Simulation summary

Calculations on interstitial F in Bi2Mg4O9 (space group P-3c1) with DFT (r2SCAN) yield a change in total magnetization of the cell upon insertion of one F atom of 1 μB.

Calculations on a F interstitial in Ti4TaN4 (space group I4/m, no. 87) with DFT (r2SCAN) yield a change in total magnetization of the cell upon insertion of one F atom of 0.00 μB.